Simulation summary

amorphous indium gallium zinc oxide with an atomic ratio of In:Ga:Zn = 2:1:2, O atom (bonded to 1 In, 1 Ga and 1 Zn; 2.91 Å from the defect) at interstitial H (charge -1; as H on metal; nearest metals Ga at 1.7 Å, In at 1.8 Å, Zn at 3.0 Å, In at 3.0 Å and Zn at 3.1 Å) / DFT (r2SCAN) (remark: not checked against measurements; a learned potential made the glass; usually not the lowest form at this charge; includes a lasting rearrangement of the glass; without the cell's charged background, about 0.2 eV higher per unit of positive charge; with the core hole its sign may differ) / O 1s binding energy shift in the initial-state approximation, relative to the O mean in the pristine film: -0.11 eV / initial-state O 1s core-level shift (CLS) from the same atom's binding energy in the pristine structure: 0.10 eV